Computed values

Formula, Symmetry, Method, Result
orthorhombic ScTa2Ru, "Immm, No. 71", r2SCAN, shear modulus 81.6 GPa; Young's modulus (Y) 212 GPa; ν 0.30; volumetric mass density 12.1 g cm⁻³; bulk modulus of elasticity 173 GPa; A^U 0.08
tetragonal CaIr2Al2, "P4/mbm, No. 127", r2SCAN, average Bader charge of Ca 1.29 e; average Bader charge of Ir -2.61 e; average Bader charge of Al 1.97 e